Compound  Symmetry  Functional  Result
tetragonal Ba2MgAgAu  #129  r2SCAN meta-GGA  nearest neighbours (Mg–Ag) 2.85 Å; nearest neighbours (Ba–Au) 3.28 Å
triclinic C6H10Br2HgN2S4  #2  r2SCAN+rVV10  nearest neighbours (N–H) 1.03 Å; nearest neighbours (H–C) 1.09 Å; nearest neighbours (N–C) 1.32 Å; nearest neighbours (C–S) 1.69 Å; nearest neighbours (H–Br) 2.28 Å; nearest neighbours (Hg–S) 2.51 Å
MgCr2O(PO4)2  Pnma  r2SCAN+U  nearest neighbours (P–O) 1.49 Å; nearest neighbours (Cr–O) 1.89 Å; nearest neighbours (Mg–O) 2.09 Å
hexagonal Ti5AuSb3  #193  r2SCAN meta-GGA  nearest neighbours (Ti–Au) 2.71 Å; nearest neighbours (Ti–Ti) 2.78 Å; nearest neighbours (Ti–Sb) 2.79 Å